Calculated properties

Compound, Symmetry, Functional, Result
In2N, "P-3m1, No. 164", r²SCAN+rVV10, D_calc 6.87 g cm⁻³; cohesive energy 3.27 eV/atom; D(EF) 0.225 per eV per atom
Na8Bi7SbO24, "R3, No. 146", HSE06, D_calc 6.29 g cm⁻³; decomposition energy ΔEd (compound minus competing phases) 3 meV per atom
TaNiGa, "F-43m, No. 216", r²SCAN, D_calc 11.10 g cm⁻³; decomposition energy ΔEd (compound minus competing phases) -2 meV per atom; cohesive energy 5.55 eV/atom
Na2LaNiAl21O35, "P-1, No. 2", r²SCAN, D_calc 3.73 g cm⁻³; decomposition energy ΔEd (compound minus competing phases) 37 meV per atom; cohesive energy 6.25 eV/atom